First-principles data

CH2OH(ads) → CH2(ads) + OH(ads) on Al3Ti(110) with Al termination | rev-vdW-DF2 (remark: this method missed its lab check) | Ea from the adsorbed reactant 0.57 eV
a-Al2O3 (7.2 F/nm²), surface F atom (bonded to Al; 0.4 Å above the adsorbate-free surface's top heavy atom) beside intact adsorbed ClF3, adsorption density 0.90 nm⁻² | r2SCAN+rVV10 (remark: one small patch, and a learned potential made the glass; the surface is metastable, as it has a lower form; partly dissociated, with a bond stretched by over 18%; a bond of the surface opens) | interatomic distance between bonded F and Al atoms 1.72 Å
amorphous In-Ga-Zn oxide (In:Ga:Zn = 1:4:1), O atom (neighbours Zn at 1.94 Å (which has 4 O), In at 2.04 Å (5 O), In at 2.11 Å (6 O); 2.64 Å from the defect) at interstitial H (charge -1; as H on metal; nearest metals Ga at 1.6 Å, Ga at 2.9 Å, Ga at 3.1 Å, In at 3.2 Å and In at 3.2 Å) | DFT (r2SCAN) (remark: not checked against measurements; a learned potential made the glass; usually not the lowest form at this charge; includes a lasting rearrangement of the glass; without the cell's charged background, about 0.2 eV higher per unit of positive charge; with the core hole its sign may differ) | initial-state contribution to the O 1s binding energy shift from the average over O atoms in the defect-free film -0.56 eV | initial-state O 1s core-level binding energy shift relative to the same atom in the defect-free structure -0.80 eV
AlN(10-10) with NH2 and H coadsorbed one per site on all first-layer Al and N atoms respectively, band of the symmetric N-H stretch of weakly hydrogen-bonded NH2 bonded to Al (3 modes per cell) at the reacting site after the step N-H* + HfCl4 → N-HfCl3* + HCl, 0.9 nm² per periodic cell | r2SCAN+rVV10 (remark: noisy force constants; the product may have lower forms) | Cartesian interatomic force constant along the bond 40.7 eV/Å²
O vacancy with 2 added F atoms near the amorphous Al2O3/amorphous In3GaZn2O8 interface, 6.7 Å into the a-In3GaZn2O8 from interface 2 | DFT (r2SCAN) (remark: one site in one model; not checked against measurements) | energy released on binding 2 free F atoms at constant charge 0 8.94 eV
aqueous cleavage of the Si-O bond of Si(OH)2-O in the ring Si(OH)2O(Si(OH)2O) (a cluster model of strained SiO2) by HF with H3O⁺, explicit solvation by 3 extra waters, 1 molar etchant in preassociated form, associative channel | ωB97M-V/SMD//B3LYP-D4 (remark: this method missed its lab check; a structure keeps a stray imaginary mode) | ΔEel(TS2, Si–O cleavage + 3 H transfers) vs. separated reactants -57.3 kJ/mol
adsorbed SH on alpha-cristobalite SiO2(101), 4.9 single SiOH/nm², associative (non-dissociative) adsorption at 0.61 nm⁻² | RPBE-D3//r2SCAN+rVV10 (remark: the same calculation in r2SCAN+rVV10 missed its lab check) | energy of adsorption, negative when adsorption is favorable -0.33 eV
cubic CoSi2 in No. 225, interstitial Ar | LAK + defect scattering theory (remark: not checked against measurements; a host atom left its site as it relaxed; may depend on the cell's size) | dilute-limit defect resistivity per at.% 22.1 μΩ cm per at.%
ZB InP, native P interstitial, +2 charge state, S = 1/2, near-C3v symmetry | r2SCAN on HSE06 geometries (remark: this charge is never the stable one) | integrated spin density summed over all In sites 0.13 electrons | integrated spin density summed over all P sites 0.87 electrons
Ta(NtBu)(NEt2)3 adsorbed on Ru(0001), with a quarter layer of O in hcp hollows (2×2), associative (non-dissociative) adsorption at 0.57 nm⁻² | rev-vdW-DF2 | shortest Ta(adsorbate)-O(surface) bond length 2.43 Å
P42/nmc ZrO2 containing 12.5 cation% Gd, 6.25 cation% Ce and compensating vacancies on 3.12% of O sites, unstressed, disorder represented by a single Zr26Gd4Ce2O62 quasirandom cell | r2SCAN+rVV10 | ECN of O 3.5 | mean O bond length 2.182 Å
oxygen vacancy in low-density amorphous InGaZnO4 (5.24 g/cm³), 168-atom cell, configuration 5 | HSE06 + transition-state theory with r2SCAN prefactors (remark: a learned potential made the glass; not checked against measurements; corrected for the glass's own relaxation) | activation energy of diffusion for the defect in the +2 charge state, 100–400 °C 2.10 eV | log10 D0 (cm²/s), q = +2, 100–400 °C 0.2
organosilicate glass (SiCOH) with one methyl group to each Si (modelled as Si22C22O33H66), one Ar atom, at one cell's lowest site, centred 2.39 Å from the nearest atom of the undisturbed glass, closest contact Ar to H 2.73 Å | rev-vdW-DF2 on r2SCAN+rVV10 geometries (remark: not checked against measurements; the glass is a bond-switching model) | energy of solution from the gas phase (negative if energetically favourable) -0.15 eV
clean (010)-oriented NiSi surface (Pnma convention, b shorter than a and c), Cl atom (bonded to Sn, and to Ni of the surface) of intact adsorbed SnCl4, adsorption density 0.89 nm⁻² | r2SCAN+rVV10 (remark: the thin slab distorts; the surface is metastable, as it has a lower form; partly dissociated, with a bond stretched by over 18%; at best metastable, as a reacted form is lower) | interatomic distance between bonded Cl and Sn atoms 2.47 Å | distance from adsorbate Cl to the bonded surface Ni atom 2.33 Å | vertical distance above the highest heavy atom of the adsorbate-free surface 2.4 Å
CoCp(CO)2 adsorbed on bare monoclinic HfO2(-111), associative (non-dissociative) adsorption at 0.76 nm⁻² | ωB97M-V//r2SCAN+rVV10 (remark: not checked against measurements) | energy of adsorption, negative when adsorption is favorable -1.50 eV
the Pd vacancy on Pd/Si-terminated Fe2P-type Pd2Si(10-10), ideal cut, lowest-energy termination | DFT-PBEsol (remark: the same calculation in r2SCAN missed its lab check on pure metals' adatoms; the crystal distorts easily, so it may depend on the cell) | migration energy Em for motion along [001] 0.66 eV | activation energy Q for [001] diffusion, formation plus migration, at exact stoichiometry and 300 °C 1.05 eV
Si0.5Ge0.5(100), with OH on each dimer's Si and H on its Ge, on alternate sides of the row, after replacing 3.3 OH per nm² by Cl, reaction OH(surface) + 1/2 Cl2(g) → Cl(surface) + 1/2 O2(g) + 1/2 H2(g), 1.23 nm² cell | rev-vdW-DF2//r2SCAN+rVV10 (remark: r2SCAN+rVV10 missed its lab check on metals; one random arrangement of the alloy) | avg. reaction energy, zero to current coverage 1.32 eV
As-doped 2H-WS2 (P63/mmc) with 1.56% of S sites substituted (5.7×10²⁰ cm⁻³), bulk layered material, ordered neutral dopants, lattice constants fixed at pristine r2SCAN+rVV10 values, SOC neglected | LAK on r2SCAN+rVV10 geometries (remark: the same calculation in HSE06 missed its lab check) | hole effective mass from the plasma frequency 0.773 mₑ | unscreened Drude plasma energy 1.01 eV
gas-phase dissociative electron attachment e⁻ + nPrNH2 → CH3CH2CHNH2⁻ + H, parent molecule: propylamine | r2SCAN-D4//ωB97X-D3(BJ) (remark: not checked against measurements) | thermochemical threshold at 0 K 4.10 eV
zinc blende Al0.67Sc0.33N with Gd on 8.33% of the cation sites, stress-free, one quasi-random Al28Sc16Gd4N48 cell | r2SCAN+rVV10 | unit-cell volume per cation site 24.44 Å^3
wurtzite GaN, B substitutional on Ga complexed with a missing Ga atom, charge 0, spin 3/2, about C1 symmetry, nucleus: Ga with 4 N at 1.92 to 1.95 Å, 5.44 Å from the atom with the most spin | PBEsol on HSE06 geometries (remark: the isotropic part lacks core polarization) | isotropic hyperfine parameter a(⁶⁹Ga) -28.5 MHz | b(⁶⁹Ga) (axial hf term, A∥ = a + 2b) -0.53 MHz
orthorhombic Na2Tl in No. 20, r2SCAN-optimized geometry with lattice parameters a < c < b | hybrid DFT (HSE06) (remark: its Fermi surface is small, so slight doping could change this greatly) | ballistic-limit conductance per cross-sectional area, current crossing the (111) plane 0.0441 ×10¹⁵ S/m²
rutile GeO2 in No. 136, N substitutional on O, charge +2, spin 1/2, about C1 symmetry, nucleus: O with 3 Ge at 1.89 to 1.92 Å, 2.34 Å from the atom with the most spin | hybrid DFT (HSE06) (remark: this charge is never the stable one) | ¹⁷O isotropic hyperfine coupling constant -11.9 MHz | axial component of the ¹⁷O hyperfine tensor, (A∥ − A_iso)/2 -14.9 MHz | electric quadrupole interaction constant eQV_zz/h of O-17 7.48 MHz | quadrupole asymmetry parameter 0.27 | net spin within the atom's Voronoi cell 0.079 electrons | Ns↑ − Ns↓ in the atom's PAW sphere 0.002 electrons
gas-phase reaction Si(NHtBu)(NMe2)3 → Si(NMe2)3 + NHtBu | ωB97M-V//PBE0-D3(BJ) (remark: not checked against measurements) | BDE at 298 K 448.7 kJ/mol | ΔG (298 K, 1 bar) 381 kJ/mol | ΔG (500 K, 1 bar) 335 kJ/mol | ΔG (700 K, 1 bar) 289 kJ/mol